DFT results

F2La2OSe in No. 176 / r2SCAN meta-GGA / electron eff. mass (ab plane) 2.1 m_0 / effective electron mass in the c direction 0.44 m_0
CrPRh5 in No. 123 / r2SCAN meta-GGA / largest on-site spin moment (sphere-integrated) 2.49 μB
Y2S3 (diyttrium trisulfide) in No. 62 / GW (G0W0 from r2SCAN) / calculated electronic band gap 1.8 eV; vs experimental value: Y2S3 (monoclinic, P21/m): band gap 2.58 eV
BaNi2Ge2 in I4/mmm / r2SCAN meta-GGA / distance between the nearest nickel and germanium atoms 2.33 Å / distance between the nearest barium and germanium atoms 3.50 Å
GaPSe4 in No. 20 / r2SCAN+rVV10 / V/N 26 Å³ per atom
Fe2ScZr6 in No. 12 / r2SCAN meta-GGA / distance between the nearest zirconium and iron atoms 2.64 Å / distance between the nearest scandium and iron atoms 3.03 Å
F5H4K in No. 88 / r2SCAN meta-GGA / K 3p electron count per atom (filled states) 6.0 / mean energy of the filled potassium 3p states measured from the valence band edge -7.98 eV / H 1s electron count per atom (filled states) 0.3 / mean energy of the filled hydrogen 1s states measured from the valence band edge -4.37 eV / F 2p electron count per atom (filled states) 5.6 / mean energy of the filled fluorine 2p states measured from the valence band edge -1.04 eV
Gd2O2(CO3) (gadolinium dioxycarbonate) in No. 40 / r2SCAN meta-GGA / E_f -3.0 eV/atom